Simulation summary

| Formula | Symmetry | System | Functional | Remark | E_surf [J m⁻²] |
|---|---|---|---|---|---|
| BaCd₄Ge₂(041) slab | Cmmm, No. 65 | - | r2SCAN | - | 0.52 |
| Y3PdAl3Si2 | P-62m | (20-21) surface | r2SCAN | - | 1.36 |
| HfGe₂(0001) slab | P6₂22, No. 180 | - | r2SCAN | - | 1.68 |
| AgGe₃Te₄(10-2) slab | Pm, No. 6 | - | r2SCAN | - | 0.25 |
| Ru₃Si₇(110) slab | Im-3m, No. 229 | - | PBEsol | - | 1.71 |
| Sc₅Rh₄Si₆(012) slab | Immm, No. 71 | - | r2SCAN+rVV10 | - | 1.93 |
| DyNbO₄(114) slab | I4₁/a, No. 88 | - | r2SCAN | - | 1.18 |
| half-Heusler TiPtGe | F-43m | (110) surface | r2SCAN | - | 2.13 |
| Rb₂Cd₂Si₂O₇(10-12) slab | P-31m, No. 162 | - | r2SCAN+rVV10 | - | 1.00 |
| Nb₈Ru(301) slab | I4/mmm, No. 139 | - | r2SCAN | - | 2.39 |
| LaAs₂(11-2) slab | P2₁/c, No. 14 | - | r2SCAN | - | 0.68 |
| LaRu₂Al₁₀(100) slab | Cmcm, No. 63 | - | r2SCAN | - | 1.36 |
| Cs₃PdF₅(111) slab | P4/mbm, No. 127 | - | r2SCAN+rVV10 | - | 0.37 |
| BiTa₂O₆F(112) slab | Imma, No. 74 | - | r2SCAN | perhaps lowered by a distortion | 0.79 |
| CsSc(SO₄)₂(10-13) slab | P-3m1, No. 164 | - | r2SCAN+rVV10 | - | 0.50 |
| Zn₃In₂O₆(001) slab | P1, No. 1 | - | r2SCAN | - | 0.42 |
| CuIn₅S₈(210) slab | F-43m, No. 216 | - | r2SCAN+rVV10 | - | 0.63 |
| Ca₄Bi₃(611) slab | I-43d, No. 220 | - | r2SCAN | - | 0.58 |
| Ti4C3O | R-3m | (01-15) surface | r2SCAN | - | 1.91 |
| Zn(N₃)₂(20-1) slab | C2, No. 5 | - | r2SCAN | - | 0.29 |
| CePtZn(110) slab | Pnma, No. 62 | - | r2SCAN | - | 1.18 |
| LiTa₃O₈(22-1) slab | C2/c, No. 15 | - | r2SCAN | - | 1.02 |
| Li4Ba3Bi4 | Immm | (121) surface | r2SCAN+rVV10 | - | 0.60 |
| CuHg₂BS₄(103) slab | I-4, No. 82 | - | r2SCAN | - | 0.36 |
| TbAl₂Ge₂(10-12) slab | P-3m1, No. 164 | - | r2SCAN+rVV10 | - | 0.90 |
| Cu₂ZnSnTe₂Se₂(111) slab | P1, No. 1 | - | r2SCAN | may be polar | 0.43 |
| ScCo₂Sn₂(011) slab | Pmmn, No. 59 | - | r2SCAN | - | 1.24 |
| Cs₂N₂F(111) slab | C2/m, No. 12 | - | r2SCAN | - | 0.13 |
| W₂Si(101) slab | Fddd, No. 70 | - | r2SCAN+rVV10 | - | 2.95 |
| TiW₂Re(114) slab | Immm, No. 71 | - | r2SCAN | - | 3.56 |
| DyTiSbO₆(11-22) slab | P312, No. 149 | - | r2SCAN | - | 1.16 |
| Nb₃As(120) slab | P4₂/n, No. 86 | - | r2SCAN | - | 1.97 |